Simulation summary

ordered CdSe0.8Te0.2 (C2/m, monoclinic)
functional: PET-OMAD-S (machine-learned potential)
ΔH_f: -0.42 eV atom⁻¹

Mg2IrAl3 intermetallic (P6_3/mmc, hexagonal)
functional: r2SCAN+rVV10
V/N: 16.5 Å³ per atom

B2 InPd, +1.6% [110] uniaxial strain, lateral dimensions fixed
functional: HSE06
calculated electronic band gap: 0.00 eV
measured: unstrained InPd (B2, Pm-3m): band gap 0 eV (a metal, no gap)

Hg2BC2 (I4/mmm, tetragonal)
functional: MS-B86bl
ΔH_f: 1.27 eV atom⁻¹

Y3SnSb4 (Pm-3m)
functional: r2SCAN
theoretical density: 5.994 g/cm³
average nearest-neighbor distance: 3.115 angstrom
lattice parameter a: 6.229 angstrom
mean interatomic distance between tin and its 6 nearest neighbouring atoms: 3.115 angstrom
mean interatomic distance between yttrium and its 6 nearest neighbouring atoms: 3.115 angstrom

ordered TiIn0.5Ga0.5 (P4/mmm, tetragonal)
functional: WC
density of states within about 0.2 eV of the Fermi energy: 0.747 states/eV per atom
⟨v_F⟩: 3.301 10⁵ m/s

VNb4 (R-3m), on the lattice of VMo4
functional: r2SCAN-L
density of states within about 0.2 eV of the Fermi energy: 1.456 states/eV per atom

ordered ZnSe0.25Te0.75 (Cmmm, orthorhombic)
functional: r2SCAN
V/N: 22.3 Å³ per atom

NaAg4I5 (sodium silver iodide) (I4/mmm, tetragonal)
functional: PBEsol
remark: doubtful: two programs disagree under PBEsol
n_e − n_o: -0.029

AuMgCu2 intermetallic (P4/mmm, tetragonal)
functional: HISS
calculated electronic band gap: 0.00 eV

Be2Zn3S5 (beryllium zinc sulfide) (R3m, rhombohedral)
functional: r2SCAN
min. optical phonon freq. at Γ (imag. as negative): 56.53 cm^-1
in-plane (⊥ c) lattice thermal conductivity at room temperature: 22.49 W/(m K)
directionally averaged lattice thermal conductivity at room temperature without isotope scattering: 20.80 W/(m K)

W2Ru3Al3 (Amm2)
functional: PBEsol
remark: doubtful
resistivity ρ at 300 K: 111.4 μΩ·cm

Ta2NbTiN4 (tantalum niobium titanium nitride) (Pmm2, orthorhombic)
functional: r2SCAN+SOC
density of states within about 0.2 eV of the Fermi energy: 0.454 states/eV per atom

Sc3Co6CdIn2 (C2/m)
functional: PET-OMat-S (machine-learned potential)
min. optical phonon freq. at Γ (imag. as negative): 72.07 cm^-1

CaLaAgCu intermetallic (F-43m, cubic)
functional: r2SCAN
lattice parameter a: 7.351 angstrom
theoretical density: 5.858 g/cm³
average nearest-neighbor distance: 3.183 angstrom

HfZr2S4Se2 (P-3m1)
functional: optB88-vdW
V/N: 23.4 Å³ per atom